Computed values

compound & case & functional & remark & result \\
\hline
InGaZnO4 (amorphous) & O atom (neighbours Ga at 1.84 Å (which has 5 O), Ga at 1.85 Å (4 O), Zn at 1.91 Å (4 O)), non-defective cell, melt-quench realization 7, spectrum broadened by 1 eV, photon energies calibrated using the experimental ZnO peak & LAK with a full core hole on r2SCAN geometries & such values missed their lab check; a learned potential made the glass & O K-edge onset energy (σ = 0.25 Mb) 533.11 eV; center of mass of the O K-edge XAS spectrum between 528 and 548 eV 538.72 eV; oxygen K-edge absorption peak energy (1st of 2 peaks) 535.8 eV; O K-edge absorption peak energy (2nd of 2 peaks) 538.2 eV \\
amorphous In-Ga-Zn oxide (In:Ga:Zn = 3:1:1) & O atom (neighbours Ga at 2.05 Å (which has 5 O), Zn at 2.05 Å (4 O), In at 2.11 Å (5 O), In at 2.12 Å (5 O)), defect-free, quenched sample 3, 1 eV broadening, energy scale calibrated to ZnO's measured peak & LAK with a full core hole on r2SCAN geometries & such values missed their lab check; a learned potential made the glass & O K-edge onset energy (σ = 0.25 Mb) 532.04 eV; center of mass of the O K-edge XAS spectrum between 528 and 548 eV 538.43 eV; oxygen K-edge absorption peak energy (1st of 3 peaks) 534.5 eV; O K-edge absorption peak energy (2nd of 3 peaks) 538.7 eV; energy of the 3rd of 3 absorption maxima at the oxygen K edge 544.7 eV \\
amorphous In-Ga oxide (In:Ga = 1:1) & O atom (neighbours Ga at 1.95 Å (which has 5 O), In at 2.11 Å (6 O), In at 2.16 Å (6 O)), defect-free, quenched sample 4, 1 eV broadening, energy scale calibrated to ZnO's measured peak & LAK with a full core hole on r2SCAN geometries & such values missed their lab check; a learned potential made the glass & O K-edge onset energy (σ = 0.25 Mb) 531.61 eV; center of mass of the O K-edge XAS spectrum between 528 and 548 eV 538.29 eV; oxygen K-edge absorption peak energy (1st of 3 peaks) 533.9 eV; O K-edge absorption peak energy (2nd of 3 peaks) 538.4 eV; energy of the 3rd of 3 absorption maxima at the oxygen K edge 543.5 eV \\
amorphous phase of In-Ga-Zn-O with 10:1:1 cation stoichiometry & O atom (of a hydroxyl; neighbours In at 2.24 Å (which has 5 O), In at 2.29 Å (6 O), In at 2.34 Å (6 O); H at 0.974 Å; 0.97 Å from the defect) at interstitial H (charge +1; as a hydroxyl; nearest metals In at 2.6 Å, In at 2.7 Å, In at 2.8 Å, Ga at 3.0 Å and In at 3.2 Å), 1 eV broadening applied, energy calibrant: measured ZnO peak & r2SCAN with a full core hole & such values missed their lab check; a learned potential made the glass & O K-edge onset energy (σ = 0.25 Mb) 533.56 eV; center of mass of the O K-edge XAS spectrum between 528 and 548 eV 538.80 eV; oxygen K-edge absorption peak energy (1st of 2 peaks) 535.7 eV; O K-edge absorption peak energy (2nd of 2 peaks) 541.5 eV \\
In2O3 (amorphous) & O atom (neighbours In at 2.08 Å (which has 6 O), In at 2.15 Å (5 O), In at 2.16 Å (5 O), In at 2.26 Å (6 O)), non-defective cell, melt-quench realization 1, spectrum broadened by 1 eV, photon energies calibrated using the experimental ZnO peak & r2SCAN with half a core hole & such values missed their lab check; a learned potential made the glass & O K-edge onset energy (σ = 0.25 Mb) 531.67 eV; center of mass of the O K-edge XAS spectrum between 528 and 548 eV 538.57 eV; oxygen K-edge absorption peak energy (1st of 2 peaks) 533.6 eV; O K-edge absorption peak energy (2nd of 2 peaks) 538.3 eV \\
amorphous phase of In-Ga-Zn-O with 1:2:1 cation stoichiometry & O atom (neighbours Ga at 1.81 Å (which has 4 O), In at 2.10 Å (5 O), In at 2.19 Å (6 O); 2.87 Å from the defect) at an O vacancy (charge +2; the missing O was bonded to 1 In, 1 Ga and 1 Zn; nearest metals Zn at 2.1 Å, Ga at 2.7 Å, In at 2.9 Å, Zn at 3.4 Å and Ga at 3.5 Å), 1 eV broadening applied, energy calibrant: measured ZnO peak & r2SCAN with a full core hole & such values missed their lab check; a learned potential made the glass; includes a lasting rearrangement of the glass & O K-edge onset energy (σ = 0.25 Mb) 531.83 eV; center of mass of the O K-edge XAS spectrum between 528 and 548 eV 538.37 eV; oxygen K-edge absorption peak energy (1st of 3 peaks) 534.3 eV; O K-edge absorption peak energy (2nd of 3 peaks) 539.3 eV; energy of the 3rd of 3 absorption maxima at the oxygen K edge 545.5 eV \\
amorphous In-Ga-Zn oxide (In:Ga:Zn = 2:1:1) & O atom (neighbours Zn at 2.04 Å (which has 4 O), In at 2.18 Å (5 O), In at 2.20 Å (5 O), In at 2.25 Å (6 O)), defect-free, quenched sample 3, 1 eV broadening, energy scale calibrated to ZnO's measured peak & r2SCAN with a full core hole & such values missed their lab check; a learned potential made the glass & O K-edge onset energy (σ = 0.25 Mb) 531.60 eV; center of mass of the O K-edge XAS spectrum between 528 and 548 eV 538.16 eV; oxygen K-edge absorption peak energy (1st of 2 peaks) 533.9 eV; O K-edge absorption peak energy (2nd of 2 peaks) 537.2 eV \\
a-InZnO (In:Zn = 1:1) & O atom (neighbours In at 1.97 Å (which has 5 O), In at 2.08 Å (6 O), In at 2.12 Å (6 O); 3.8 Å from the defect) at an O vacancy (charge +2; the missing O was bonded to 3 In and 1 Zn; nearest metals In at 2.1 Å, Zn at 2.5 Å, In at 2.6 Å, In at 2.6 Å and In at 3.5 Å), 1 eV broadening applied, energy calibrant: measured ZnO peak & r2SCAN with a full core hole & such values missed their lab check; a learned potential made the glass; includes a lasting rearrangement of the glass & O K-edge onset energy (σ = 0.25 Mb) 531.10 eV; center of mass of the O K-edge XAS spectrum between 528 and 548 eV 538.55 eV; oxygen K-edge absorption peak energy (1st of 3 peaks) 533.3 eV; O K-edge absorption peak energy (2nd of 3 peaks) 538.3 eV; energy of the 3rd of 3 absorption maxima at the oxygen K edge 544.2 eV \\
amorphous phase of In-Ga-Zn-O with 5:1:6 cation stoichiometry & O atom (of a hydroxyl; neighbours In at 2.14 Å (which has 5 O), In at 2.20 Å (6 O), Zn at 2.47 Å (5 O); H at 0.994 Å; 0.99 Å from the defect) at interstitial H (charge +1; as a hydroxyl; nearest metals In at 2.5 Å, In at 2.7 Å, In at 2.7 Å, Zn at 2.8 Å and Zn at 3.0 Å), 1 eV broadening applied, energy calibrant: measured ZnO peak & r2SCAN with half a core hole & such values missed their lab check; a learned potential made the glass & O K-edge onset energy (σ = 0.25 Mb) 532.68 eV; center of mass of the O K-edge XAS spectrum between 528 and 548 eV 539.92 eV; oxygen K-edge absorption peak energy (1st of 2 peaks) 534.2 eV; O K-edge absorption peak energy (2nd of 2 peaks) 541.0 eV \\
amorphous phase of In-Ga-Zn-O with 2:2:1 cation stoichiometry & O atom (neighbours Zn at 1.94 Å (which has 4 O), Ga at 1.98 Å (5 O), Ga at 2.00 Å (5 O), In at 2.36 Å (6 O)), non-defective cell, melt-quench realization 4, spectrum broadened by 1 eV, photon energies calibrated using the experimental ZnO peak & LAK with a full core hole on r2SCAN geometries & such values missed their lab check; a learned potential made the glass & O K-edge onset energy (σ = 0.25 Mb) 532.76 eV; center of mass of the O K-edge XAS spectrum between 528 and 548 eV 538.41 eV; photon energy at the only peak of the oxygen K-edge X-ray absorption spectrum 534.8 eV \\
amorphous In-Ga oxide (In:Ga = 3:1) & O atom (neighbours In at 2.15 Å (which has 5 O), In at 2.16 Å (5 O), In at 2.30 Å (6 O), In at 2.33 Å (6 O); 1.95 Å from the defect) at an O vacancy (charge +2; the missing O was bonded to 4 In; nearest metals In at 2.0 Å, In at 2.2 Å, In at 2.3 Å, In at 3.0 Å and Ga at 3.2 Å), 1 eV broadening, energy scale calibrated to ZnO's measured peak & LAK with a full core hole on r2SCAN geometries & such values missed their lab check; a learned potential made the glass & O K-edge onset energy (σ = 0.25 Mb) 530.98 eV; center of mass of the O K-edge XAS spectrum between 528 and 548 eV 538.27 eV; oxygen K-edge absorption peak energy (1st of 3 peaks) 532.5 eV; O K-edge absorption peak energy (2nd of 3 peaks) 539.6 eV; energy of the 3rd of 3 absorption maxima at the oxygen K edge 546.7 eV \\
amorphous phase of In-Ga-Zn-O with 5:1:3 cation stoichiometry & O atom (neighbours Zn at 1.86 Å (which has 4 O), In at 2.12 Å (5 O), In at 2.20 Å (6 O), Zn at 2.28 Å (5 O)), non-defective cell, melt-quench realization 1, spectrum broadened by 1 eV, photon energies calibrated using the experimental ZnO peak & LAK with a full core hole on r2SCAN geometries & such values missed their lab check; a learned potential made the glass & O K-edge onset energy (σ = 0.25 Mb) 531.64 eV; center of mass of the O K-edge XAS spectrum between 528 and 548 eV 538.50 eV; oxygen K-edge absorption peak energy (1st of 3 peaks) 534.4 eV; O K-edge absorption peak energy (2nd of 3 peaks) 537.9 eV; energy of the 3rd of 3 absorption maxima at the oxygen K edge 541.0 eV \\
amorphous In-Ga-Zn oxide (In:Ga:Zn = 1:1:4) & O atom (neighbours Zn at 1.87 Å (which has 4 O), Zn at 1.89 Å (4 O), Zn at 1.89 Å (5 O); 1.98 Å from the defect) at an O vacancy (charge +2; the missing O was bonded to 1 Ga and 3 Zn; nearest metals Zn at 1.8 Å, Zn at 2.3 Å, Zn at 2.3 Å, Ga at 2.3 Å and Ga at 3.2 Å), 1 eV broadening, energy scale calibrated to ZnO's measured peak & LAK with a full core hole on r2SCAN geometries & such values missed their lab check; a learned potential made the glass; includes a lasting rearrangement of the glass & O K-edge onset energy (σ = 0.25 Mb) 531.37 eV; center of mass of the O K-edge XAS spectrum between 528 and 548 eV 538.32 eV; oxygen K-edge absorption peak energy (1st of 3 peaks) 535.3 eV; O K-edge absorption peak energy (2nd of 3 peaks) 542.8 eV; energy of the 3rd of 3 absorption maxima at the oxygen K edge 546.4 eV \\
amorphous In-Ga-Zn oxide (In:Ga:Zn = 4:1:1) & O atom (neighbours In at 2.06 Å (which has 4 O), Ga at 2.14 Å (5 O), In at 2.19 Å (5 O), Zn at 2.28 Å (5 O); 2.59 Å from the defect) at an O vacancy (charge +2; the missing O was bonded to 3 In and 1 Ga; nearest metals In at 2.2 Å, In at 2.4 Å, Ga at 2.6 Å, In at 2.8 Å and In at 3.8 Å), 1 eV broadening, energy scale calibrated to ZnO's measured peak & r2SCAN with half a core hole & such values missed their lab check; a learned potential made the glass & O K-edge onset energy (σ = 0.25 Mb) 530.20 eV; center of mass of the O K-edge XAS spectrum between 528 and 548 eV 538.11 eV; oxygen K-edge absorption peak energy (1st of 4 peaks) 534.3 eV; O K-edge absorption peak energy (2nd of 4 peaks) 535.8 eV; energy of the 3rd of 4 absorption maxima at the oxygen K edge 539.7 eV; O K-edge XAS peak position (4th of 4 peaks) 545.8 eV \\
a-InZnO (In:Zn = 1:3) & O atom (neighbours In at 2.04 Å (which has 5 O), Zn at 2.04 Å (4 O), Zn at 2.05 Å (5 O), Zn at 2.43 Å (5 O), Zn at 2.45 Å (5 O)), non-defective cell, melt-quench realization 2, spectrum broadened by 1 eV, photon energies calibrated using the experimental ZnO peak & LAK with a full core hole on r2SCAN geometries & such values missed their lab check; a learned potential made the glass & O K-edge onset energy (σ = 0.25 Mb) 530.97 eV; center of mass of the O K-edge XAS spectrum between 528 and 548 eV 538.04 eV; photon energy at the only peak of the oxygen K-edge X-ray absorption spectrum 534.8 eV \\
amorphous In-Ga-Zn oxide (In:Ga:Zn = 2:1:2) & O atom (neighbours Zn at 1.89 Å (which has 4 O), Zn at 1.94 Å (4 O), In at 2.08 Å (5 O)), defect-free, quenched sample 1, 1 eV broadening, energy scale calibrated to ZnO's measured peak & LAK with a full core hole on r2SCAN geometries & such values missed their lab check; a learned potential made the glass & O K-edge onset energy (σ = 0.25 Mb) 531.32 eV; center of mass of the O K-edge XAS spectrum between 528 and 548 eV 538.19 eV; oxygen K-edge absorption peak energy (1st of 3 peaks) 534.8 eV; O K-edge absorption peak energy (2nd of 3 peaks) 536.7 eV; energy of the 3rd of 3 absorption maxima at the oxygen K edge 540.6 eV \\